Q: What does r2SCAN + SOC + Boltzmann transport with a constant mean free path give for ZrOsSi [Pnma] (r2SCAN-relaxed structure, b < a < c) (remark: the same calculation in r2SCAN missed its lab check; it has a gap, or nearly one, in some functional, so may be no metal; a component's sign depends on the scattering that is assumed)?
A: The weak-field ordinary Hall coefficient at 295 K with the magnetic field along the a axis is 74.0 ×10⁻¹⁰ m³/C, the weak-field ordinary Hall coefficient at 295 K with the magnetic field along the b axis is 51.3 ×10⁻¹⁰ m³/C, the ordinary part of the weak-field Hall coefficient at 295 K for H//c (RH < 0 if electron-like) is -52.1 ×10⁻¹⁰ m³/C and the low-field ordinary Hall constant at 295 K, averaged over field directions (positive if hole-like) is 24.4 ×10⁻¹⁰ m³/C.

Q: What does LAK + Boltzmann transport with a constant mean free path give for CsHg₂ [Imma] (r2SCAN-optimized geometry with lattice parameters a < b < c) (remark: the same calculation in r2SCAN missed its lab check; a component's sign depends on the scattering that is assumed)?
A: The weak-field ordinary Hall coefficient at 295 K with the magnetic field along the a axis is -4.99 ×10⁻¹⁰ m³/C, the weak-field ordinary Hall coefficient at 295 K with the magnetic field along the b axis is -3.78 ×10⁻¹⁰ m³/C, the ordinary part of the weak-field Hall coefficient at 295 K for H//c (RH < 0 if electron-like) is 1.77 ×10⁻¹⁰ m³/C and the low-field ordinary Hall constant at 295 K, averaged over field directions (positive if hole-like) is -2.34 ×10⁻¹⁰ m³/C.

Task: estimate the LAK + Boltzmann transport with a constant mean free path result for YIrGe [Pnma] (r2SCAN structure, axes b < a < c) (remark: the same calculation in r2SCAN missed its lab check; the mean Hall coefficient's sign depends on the scattering that is assumed).
Answer: weak-field ordinary Hall coefficient at 295 K with the magnetic field along the a axis 5.20 ×10⁻¹⁰ m³/C, weak-field ordinary Hall coefficient at 295 K with the magnetic field along the b axis 1.95 ×10⁻¹⁰ m³/C, ordinary part of the weak-field Hall coefficient at 295 K for H//c (RH < 0 if electron-like) -9.92 ×10⁻¹⁰ m³/C and low-field ordinary Hall constant at 295 K, averaged over field directions (positive if hole-like) -0.925 ×10⁻¹⁰ m³/C

Task: estimate the HSE06 + Boltzmann transport with a constant mean free path result for BaZn5 [Cmcm] (r2SCAN structure, axes c < b < a) (remark: the same calculation in r2SCAN missed its lab check).
Answer: weak-field ordinary Hall coefficient at 295 K with the magnetic field along the a axis 6.93 ×10⁻¹⁰ m³/C, weak-field ordinary Hall coefficient at 295 K with the magnetic field along the b axis 5.57 ×10⁻¹⁰ m³/C, ordinary part of the weak-field Hall coefficient at 295 K for H//c (RH < 0 if electron-like) -0.678 ×10⁻¹⁰ m³/C and low-field ordinary Hall constant at 295 K, averaged over field directions (positive if hole-like) 3.94 ×10⁻¹⁰ m³/C